{"compound": "Heusler Co2MnGa", "space_group": "Fm-3m", "system": "Hf substituting for Mn, 25% Hf", "method": "r2SCAN-L", "electronic DOS in a window of about ±0.4 eV centered on the Fermi energy [states/eV per atom]": 0.595, "electron spin polarization in an energy window around E_F [%]": 45.52, "M_tot per cell [Bohr magnetons]": 13.43, "maximum atom-resolved spin moment [Bohr magnetons]": 2.947}
{"compound": "yttrium zinc germanide YZn2Ge2", "space_group": "Cmcm, no. 63", "system": "(110) slab, 7.8-Å-thick slab", "method": "DFT-r2SCAN", "average nearest-neighbor distance [angstrom]": 2.627, "film thickness measured between the outermost atomic centers [angstrom]": 7.301, "min. internuclear distance [angstrom]": 2.486}
{"compound": "lanthanum fluorosulfide (LaSF)", "space_group": "P-6m2, no. 187", "system": "(11-20) slab, 12.3-Å-thick slab", "method": "DFT-PBEsol", "CBM depth below vacuum [eV]": 3.33}
{"compound": "CaH2F4 (010) surface", "space_group": "Fddd, no. 70", "system": "7.5-Å-thick slab", "method": "DFT-HSE06", "calculated VBM–CBM gap [eV]": 9.00}
{"compound": "CoNi7 intermetallic", "space_group": "P-6m2, no. 187", "system": "neutral C interstitial defect (C_i), 24 atoms/cell", "method": "DFT-HSE06", "remark": "doubtful: the cells may be in different spin or electronic states, so their differences needn't come from the stated change", "electronic DOS in a window of about ±0.4 eV centered on the Fermi energy [states/eV per atom]": 0.308, "electron spin polarization in an energy window around E_F [%]": -15.87, "M_tot per cell [Bohr magnetons]": 21.23, "maximum atom-resolved spin moment [Bohr magnetons]": 2.224}
{"compound": "cesium rubidium iridium oxide CsRb2IrO4", "space_group": "I-4m2, no. 119", "system": "neutral missing O atom (v_O), 32 atoms/cell", "method": "DFT-HSE06", "calculated largest gap near E_F [eV]": 0.474, "calculated E_LUMO − E_HOMO [eV]": 0.093, "maximum atom-resolved spin moment [Bohr magnetons]": 1.608}
{"compound": "yttrium platinum aluminum germanide Y3PtAl3Ge2", "space_group": "P-62m, no. 189", "system": "(10-10) slab, 18.0-Å-thick slab", "method": "DFT-HSE06", "electronic DOS in a window of about ±0.2 eV centered on the Fermi energy [states/eV per atom]": 0.268}
{"compound": "beta-Mn-type Mo3Al2C", "system": "Cd on the Mo site (Cd_Mo), substitution level 1/12", "method": "PBEsol+DMFT", "maximum long-time d-shell magnetic moment in the paramagnetic phase [Bohr magnetons]": 0.136, "max. d-shell μ_inst [Bohr magnetons]": 1.767}
{"compound": "W2Mo2STe7", "space_group": "P3m1, no. 156", "system": "Nb on the W site (Nb_W) (next to 6 Te), substitution level 1/6", "method": "rVV10", "substitutional energy [eV]": -1.07}
{"compound": "platinum palladium silicide PtPdSi", "space_group": "Amm2, no. 38", "method": "PET-OMAD-S (machine-learned potential)", "heat of formation [eV/atom]": -0.72}
{"compound": "YSc4In3N8", "space_group": "Cm", "system": "P substituting for N (site 7 of 8), 1 in 16", "method": "DFT-HSE06", "calculated largest gap near E_F [eV]": 1.925, "calculated E_LUMO − E_HOMO [eV]": 1.925}
{"compound": "lead cadmium tin selenide PbCdSn2Se4", "space_group": "P2/m, no. 10", "system": "neutral missing Sn atom (v_Sn) (site 2 of 2), 32 atoms/cell", "method": "DFT-r2SCAN", "average outward movement of the atoms coordinating the defect site [angstrom]": 0.005, "maximum atomic displacement in the host lattice [angstrom]": 0.263}
{"compound": "magnesium orthosilicate (Mg2SiO4)", "space_group": "Fd-3m, no. 227", "lab value": "Mg2SiO4 (forsterite, olivine, Pnma): band gap = 8.8 eV (approximate)", "method": "DSH", "calculated largest gap near E_F [eV]": 9.109, "calculated E_LUMO − E_HOMO [eV]": 9.109}
{"compound": "matlockite-type BaFI", "space_group": "P4/nmm", "system": "neutral I vacancy, 24-atom cell", "method": "DFT-r2SCAN", "average outward movement of the atoms coordinating the defect site [angstrom]": -0.018, "maximum atomic displacement in the host lattice [angstrom]": 0.116}
{"compound": "Mn3Fe6Si2Ge", "space_group": "Immm, no. 71", "method": "PBEsol+DMFT", "maximum long-time d-shell magnetic moment in the paramagnetic phase [Bohr magnetons]": 2.717, "max. d-shell μ_inst [Bohr magnetons]": 3.050}
{"compound": "BeCd2SeTe2 (100) surface", "space_group": "I-4m2, no. 119", "system": "10.6-Å-thick slab", "method": "DFT-r2SCAN", "E_surf [J/m^2]": 0.32}
{"compound": "Rb2MgCdF6", "space_group": "P4/mmm", "system": "Zn substituting for Cd, 1 in 4", "method": "DFT-HSE06", "calculated largest gap near E_F [eV]": 6.817, "calculated E_LUMO − E_HOMO [eV]": 6.817}
{"compound": "Hf2ZrIrAu2Al3", "space_group": "Amm2, no. 38", "method": "DFT-r2SCAN", "heat of formation [eV/atom]": -0.83}
{"compound": "Ba2AuN2", "space_group": "C2/c", "system": "(010) surface, 6.4 Å film", "method": "DFT-r2SCAN", "work function φ [eV]": 1.88}
{"compound": "La3Ni2N3P2 (100) surface", "space_group": "I4/mmm, no. 139", "system": "5.7-Å-thick slab", "method": "DFT-PBEsol", "E_surf [J/m^2]": 1.60}
{"compound": "magnesium sulfide MgS2", "space_group": "Pa-3, no. 205", "system": "(001) slab, 12.1-Å-thick slab", "method": "DFT-HSE06", "average nearest-neighbor distance [angstrom]": 2.231, "film thickness measured between the outermost atomic centers [angstrom]": 10.49, "min. internuclear distance [angstrom]": 2.069}
{"compound": "Fe3Co5 intermetallic", "space_group": "P3m1, no. 156", "method": "PET-OMat-S (machine-learned potential)", "G_H [GPa]": 84.14, "VRH Young's modulus [GPa]": 199.2, "C11 [GPa]": 262.2, "C12 [GPa]": 97.23, "C13 [GPa]": 9.58, "C33 [GPa]": 212.6}
{"compound": "HfZrSSe3", "space_group": "P-3m1", "system": "neutral S-on-Se antisite (site 3 of 3), 48-atom cell", "method": "rVV10", "calculated largest gap near E_F [eV]": 0.318, "calculated E_LUMO − E_HOMO [eV]": 0.318}
{"compound": "calcium cobalt arsenide CaCo4As2", "space_group": "P42/mnm, no. 136", "system": "(100) slab, 14.4-Å-thick slab", "method": "HISS", "work function φ [eV]": 4.69}
{"compound": "potassium beryllium oxide K2BeO2", "space_group": "P21/c, no. 14", "system": "N on the O site (N_O) (next to 1 Be), substitution level 1/16", "method": "DFT-PBEsol", "a [angstrom]": 7.049, "lattice constant b [angstrom]": 5.759, "c [angstrom]": 10.48, "mean separation between the doped site and its nearest neighbour (NN) [angstrom]": 1.591, "relative change in volume per atom [%]": 0.987}
{"compound": "IrCo", "space_group": "Pnma", "system": "(100) surface, 9.1 Å film", "method": "HISS", "magnetic moment per atom [μB per atom]": 1.73}
{"compound": "Co5IrCu2Al6 intermetallic", "space_group": "Pm, no. 6", "method": "DFT-HSE06", "remark": "doubtful: it includes the strain energy of another functional's geometry", "enthalpy of mixing ΔH_mix from the R3m end members Co3CuAl3 and Ir3CuAl3 [meV/atom]": -45.15}
{"compound": "ZrCuAl intermetallic", "space_group": "P-62m, no. 189", "system": "(10-10) slab, 5.7-Å-thick slab", "method": "HSEsol", "work function φ [eV]": 3.45}
{"compound": "Sr2ZnO2I2", "system": "sheet", "method": "HSEsol", "CBM depth below vacuum [eV]": 3.10}
{"compound": "Sr2Au4AgGa3 intermetallic", "space_group": "C222, no. 21", "system": "Zn on the Ga site (Zn_Ga) (4-fold site), substitution level 1/9", "method": "DFT-r2SCAN", "a [angstrom]": 6.343, "lattice constant b [angstrom]": 6.382, "c [angstrom]": 10.80, "mean distance between the dopant and its 4 nearest neighbours [angstrom]": 2.778, "relative change in volume per atom [%]": -0.170}
{"compound": "Y4Ni2InSn4 intermetallic", "space_group": "P-1, no. 2", "system": "neutral missing Sn atom (v_Sn) (3-fold site), 33 atoms/cell", "method": "DFT-PBEsol", "electronic DOS in a window of about ±0.4 eV centered on the Fermi energy [states/eV per atom]": 0.540}
{"compound": "Ag6InAl intermetallic", "space_group": "R-3, no. 148", "system": "(11-20) slab, 11.5-Å-thick slab", "method": "DFT-r2SCAN", "work function φ [eV]": 4.10}